We ran HSE06 on Tl2Ta2SiBAsO12 [P212121] and found that its calculated band gap is 5.23 eV.